Crystal & Symmetry & Method & Result \\
\hline
C12H40As2Mn3N8S8 & P-1, #2 & r2SCAN+rVV10 & stiffness coefficient c24 -0.3 GPa; stiffness coefficient c25 -1.2 GPa; stiffness coefficient c26 -0.6 GPa; stiffness coefficient c34 -1.4 GPa; stiffness coefficient c35 -1.3 GPa; stiffness coefficient c36 2.4 GPa \\
Li2MgPt2Si2 & R-3m, #166 & r2SCAN & Pt 5d contribution to N(EF) in states per eV per Pt atom 0.20; Si 3p contribution to N(EF) in states per eV per Si atom 0.49 \\
CaNiSiSr & R3m, #160 & r2SCAN+rVV10 & optical reflectivity R at 450 nm 49 %; optical reflectivity R at 550 nm 45 %; optical reflectivity R at 633 nm 57 %; optical reflectivity R at 650 nm 57 % \\
breathing pyrochlore Cr4CuInSe8 & - & r2SCAN & average partial charge on copper by Bader partitioning 0.48 e; average partial charge on indium by Bader partitioning 1.16 e; average partial charge on chromium by Bader partitioning 1.27 e; average partial charge on selenium by Bader partitioning -0.84 e \\